Simulation summary

Q: What does HSE give for a substitutional As dopant in diamond (carbon) (charge 0, spin 1/2, about C3v symmetry, nucleus: C with 4 C at 1.54 to 1.56 Å, 2.93 Å from the atom with the most spin, mean of 3 alike) (remark: the cell is far too small for this state)?
A: The A_iso(¹³C) is 27.3 MHz, the anisotropic ¹³C HFC A_aniso (A∥ = A_iso + 2A_aniso) is 0.18 MHz, the local spin population from Voronoi analysis is 0.008 electrons and the PAW-sphere s spin population of the atom is 0.003 electrons.

Task: estimate the HSE result for interstitial Ta in 4H-silicon carbide (4H polytype, charge 0, spin 1/2, about C3v symmetry, nucleus: C with 4 Si at 1.86 to 1.88 Å, 3.72 Å from the atom with the most spin, mean of 3 alike).
Answer: A_iso(¹³C) 9.42 MHz, anisotropic ¹³C HFC A_aniso (A∥ = A_iso + 2A_aniso) 0.57 MHz, local spin population from Voronoi analysis 0.006 electrons, PAW-sphere s spin population of the atom 0.001 electrons and local p-channel spin population (PAW-sphere projection) 0.003 electrons